DFT results

| Crystal | Symmetry | System | Method | Remark | Result |
|---|---|---|---|---|---|
| Rh4Ru | I4/m | (0 0 1) surface, slab thickness = 7.5 Å | DFT-r2SCAN | - | nearest-neighbor distance averaged over all atoms 2.585 Å; extent of the slab's atomic coordinates along the surface normal 5.574 Å; minimum atomic pair distance r_min 2.578 Å |
| MoOBr3Cl | P1 | - | r2SCAN+rVV10 | doubtful | hole effective mass (harmonic mean over directions) 2.144 m_e |
| tetragonal strontium hafnate | - | tantalum-for-hafnium substitution, Ta doping level: 25% | WC | doubtful | net magnetic moment of the simulation cell (spin only) 0.222 Bohr magnetons; largest single-site spin moment (m_max) 0.159 Bohr magnetons |
| CaYAuGe | F-43m | (110) surface, 10.1 Å film | DFT-PBEsol | doubtful | density of states N(E) averaged over approximately EF ± 0.2 eV 0.224 states/eV per atom |
| Ni6SnMn | Fm-3m | - | PBEsol+DMFT | - | maximum PM-phase persistent d-shell moment 3.688 Bohr magnetons; largest instantaneous d-electron local moment 3.822 Bohr magnetons |
| Mg3Y3Au2Cu | P-62m | (10-10) surface, 19.6 Å film | DFT-r2SCAN | - | density of states N(E) averaged over approximately EF ± 0.2 eV 0.802 states/eV per atom |
| PtHf2Se4Te2 | Cm | - | HSE06+D3 | - | theoretical band gap 0.76 eV |
| La3GeS2 | Immm | (1 0 0) surface, slab thickness = 8.5 Å | r2SCAN+rVV10 | - | surface energy 1.31 J/m^2 |
| SnZr2 | I4/mcm | (1 0 1) surface, slab thickness = 6.6 Å | PET-OMat-S (machine-learned potential) | - | surface energy 1.38 J/m^2 |
| AlIn4CuO8 | F-43m | neutral copper-on-indium antisite, pure-element reservoirs, 28-atom supercell | r2SCAN+D3(BJ)-ATM | - | defect formation energy 1.73 eV |
| V2AlN | R-3m | neutral Al vacancy, 28-atom cell | DFT-HSE06 | - | density of states N(E) averaged over approximately EF ± 0.4 eV 0.632 states/eV per atom |
| Ga4BaO7 | P63/m | - | TPSS | doubtful: it includes the strain energy of another functional's geometry | formation enthalpy -2.16 eV per atom |